Q: What does ωB97M-V//r2SCAN+rVV10 give for AlEt3 adsorbed on Si(100)-(2×1), with one F on each dimer atom (coverage 0.85 per nm², intact) (remark: not checked against measurements; counts from the monomer, though the vapour can be largely dimers; at best metastable, as a reacted form is lower in r2SCAN+rVV10)?
A: The adsorption energy E_ads (negative = exothermic) is -0.78 eV.

Task: estimate the HSE06 result for Cl_P in 3C-gallium phosphide (neutral, Cl relaxed off the site) (remark: rough, as an atom is too loosely held to be harmonic).
Answer: Cl–Ga stretching force constant for the 2 nearest Ga atoms among the neighbors of Cl and of its initial site 2.5 eV/Å² and Cl–Ga bond-stretching force constant (3rd to 4th closest Ga atoms among the neighbours of Cl and of its original site) 1.0 eV/Å²

Task: estimate the r2SCAN ΔSCF on r2SCAN+rVV10 geometries result for a surface O atom (bonded to 2 Zn, and to Ga of the adsorbate; 0.1 Å above the adsorbate-free surface's top heavy atom) beside the adsorbed product of the step O-H* + O-GaMe2* → (O)2GaMe* + CH4 (earlier: GaMe3 binds at O-H and loses Me as CH4) on (0001)-oriented wurtzite-phase ZnO, surface-hydroxylated to 5.6 bridging OH groups/nm² (coverage 0.92 per nm²) (remark: its lab check passed, but had no case like this; the slab has an unscreened polarization field; the slab's own field lowers the top's lines by roughly 0.2 eV against the substrate's; the product may have lower forms).
Answer: O 1s BE (vs. E_vac of the adsorbate-free surface, one-point calibration to experiment) 532.41 eV, O 1s chemical shift referenced to the substrate's own O 1s line -0.86 eV and initial-state O 1s chemical shift referenced to the substrate signal -0.90 eV

Task: estimate the HSE06 result for Al replacing Ga, plus added F, near the interface of an amorphous HfO2 layer on amorphous InGaZnO4 (1.0 Å into the amorphous InGaZnO4 from interface 1) (remark: one site in one model; shallow levels aren't counted; the passivant doesn't stay bonded at the defect; includes a wider rearrangement of the stack).
Answer: equilibrium charge state for EF = E_VBM of a-InGaZnO4 1 e and stable charge q with the Fermi energy at the amorphous InGaZnO4 conduction-band edge -1 e